DFT results

Formula  Symmetry  Theory  Lowest zone-center optical phonon frequency (negative if imaginary) [cm^-1]
Pd5Ni7  Cmmm  DFT (PBEsol)  78.64